1. gas-phase ion-pair formation e⁻ + FeCp(NH2) → Fe(NH2)⁺ + Cp⁻ + e⁻: CCSD(T)//ωB97X-D3(BJ) (remark: not checked against measurements) thermodynamic threshold (T = 0 K) 9.30 eV
2. the gas-phase dissociative electron attachment e⁻ + MgCp(tBu) → Mg(tBu)⁻ + Cp: r2SCAN-D4//ωB97X-D3(BJ) (remark: not checked against measurements) thermodynamic threshold (T = 0 K) 2.50 eV
3. gas-phase dissociative electron attachment e⁻ + SbCl3(OMe2) → SbCl2(OMe2) + Cl⁻: ωB97M-V//ωB97X-D3(BJ) (remark: not checked against measurements) thermodynamic threshold (T = 0 K) -0.18 eV
4. gas-phase DEA reaction SbH2(NiPr2) + e⁻ → SbH(NiPr2) + H⁻: CCSD(T)//ωB97X-D3(BJ) (remark: not checked against measurements) thermodynamic threshold (T = 0 K) 1.87 eV
5. gas-phase dissociative ionization e⁻ + GeMe3(NiPr2) → GeMe2(NiPr2)⁺ + CH3 + 2 e⁻: r2SCAN-D4//ωB97X-D3(BJ) (remark: not checked against measurements) thermodynamic threshold (T = 0 K) 8.49 eV
6. gas-phase dissociative ionization e⁻ + Ru(CO)3(NCMe) → Ru(CO)2(NCMe)⁺ (rearranged) + CO + 2 e⁻, NCMe: acetonitrile: B2GP-PLYP-D3(BJ)//ωB97X-D3(BJ) (remark: not checked against measurements) thermodynamic threshold (T = 0 K) 8.52 eV
7. gas-phase dissociative ionization e⁻ + Y(OH)(OiPr)2 → Y(OiPr)2 + OH⁺ + 2 e⁻: r2SCAN-D4//ωB97X-D3(BJ) (remark: not checked against measurements) thermodynamic threshold (T = 0 K) 18.08 eV
8. the gas-phase dissociative electron attachment e⁻ + CrCp(CO)(NO) → CrCp(CO)⁻ + NO: ωB97M-V//ωB97X-D3(BJ) (remark: not checked against measurements; spin-contaminated; a structure keeps a stray imaginary mode) thermodynamic threshold (T = 0 K) 1.48 eV
9. the gas-phase dissociative ionization e⁻ + AlMe3(thf) → AlMe3⁺ + THF + 2 e⁻, thf: tetrahydrofuran: CCSD(T)//ωB97X-D3(BJ) (remark: not checked against measurements) thermodynamic threshold (T = 0 K) 9.99 eV
10. gas-phase dissociative electron attachment e⁻ + SbH2(NEt2) → SbH(NEt2) + H⁻: PBE0-D3(BJ)//ωB97X-D3(BJ) (remark: not checked against measurements) thermodynamic threshold (T = 0 K) 1.93 eV
11. process e⁻ + La(NCO)3 → La(NCO)2⁻ + NCO (DEA, gas phase): CCSD(T)//ωB97X-D3(BJ) (remark: not checked against measurements) thermodynamic threshold (T = 0 K) 3.66 eV
12. gas-phase dissociative electron attachment e⁻ + Mg(iPr)2 → Mg(iPr)⁻ + iPr: PBE0-D3(BJ)//ωB97X-D3(BJ) (remark: not checked against measurements) thermodynamic threshold (T = 0 K) 1.01 eV
13. gas-phase dissociative ionization e⁻ + Cu(nacnac)(PF3) → Cu(nacnac)⁺ + PF3 + 2 e⁻, nacnac: N,N'-dimethyl-2,4-pentanediiminato: PBE0-D3(BJ)//ωB97X-D3(BJ) (remark: not checked against measurements) thermodynamic threshold (T = 0 K) 7.94 eV
14. the gas-phase dissociative ionization e⁻ + In(NMe2)2 → In(NMe2) + NMe2⁺ (rearranged) + 2 e⁻: ωB97M-V//ωB97X-D3(BJ) (remark: not checked against measurements) thermodynamic threshold (T = 0 K) 6.35 eV
15. gas-phase dissociative ionization e⁻ + LaCl2(NEt2) → LaCl2 + NEt2⁺ (rearranged) + 2 e⁻: r2SCAN-D4//ωB97X-D3(BJ) (remark: not checked against measurements) thermodynamic threshold (T = 0 K) 8.74 eV
16. gas-phase dissociative electron attachment e⁻ + GaCl2(hfac) → GaCl(hfac)⁻ + Cl, hfac: hexafluoroacetylacetonato: r2SCAN-D4//ωB97X-D3(BJ) (remark: not checked against measurements) thermodynamic threshold (T = 0 K) 1.33 eV
17. gas-phase dissociative ionization e⁻ + Hf(OMe)4(thf) → Hf(OMe)3(thf) + OCH3⁺ (rearranged) + 2 e⁻, thf: tetrahydrofuran: ωB97M-V//ωB97X-D3(BJ) (remark: not checked against measurements) thermodynamic threshold (T = 0 K) 12.29 eV
18. gas-phase dissociative electron attachment e⁻ + BMe2(tBu) → BMe2⁻ + tBu: B2GP-PLYP-D3(BJ)//ωB97X-D3(BJ) (remark: not checked against measurements) thermodynamic threshold (T = 0 K) 3.93 eV
19. the gas-phase dissociative ionization e⁻ + P(OH)(OiPr)2 → P(OH)(OiPr) + OiPr⁺ (rearranged) + 2 e⁻: B2GP-PLYP-D3(BJ)//ωB97X-D3(BJ) (remark: not checked against measurements) thermodynamic threshold (T = 0 K) 9.62 eV
20. the gas-phase dissociative ionization e⁻ + ScCl2(NHtBu) → ScCl2 + NHtBu⁺ (rearranged) + 2 e⁻: B2GP-PLYP-D3(BJ)//ωB97X-D3(BJ) (remark: not checked against measurements) thermodynamic threshold (T = 0 K) 9.32 eV
21. the gas-phase dissociative ionization e⁻ + GeH(NMe2)2 → GeH(NMe2) + NMe2⁺ (rearranged) + 2 e⁻: ωB97M-V//ωB97X-D3(BJ) (remark: not checked against measurements) thermodynamic threshold (T = 0 K) 6.96 eV
22. gas-phase dissociative ionization e⁻ + MnCp(CO)(PH3) → MnCp(PH3) + CO⁺ + 2 e⁻: B2GP-PLYP-D3(BJ)//ωB97X-D3(BJ) (remark: not checked against measurements; a ground state's spin is unsure; spin-contaminated) thermodynamic threshold (T = 0 K) 15.41 eV
23. gas-phase dissociative ionization e⁻ + SbH2(NEt2) → SbH(NEt2) + H⁺ + 2 e⁻: B2GP-PLYP-D3(BJ)//ωB97X-D3(BJ) (remark: not checked against measurements) thermodynamic threshold (T = 0 K) 16.10 eV
24. gas-phase dissociative ionization e⁻ + BMe3(PMe3) → BMe2(PMe3) + CH3⁺ + 2 e⁻: PBE0-D3(BJ)//ωB97X-D3(BJ) (remark: not checked against measurements) thermodynamic threshold (T = 0 K) 13.47 eV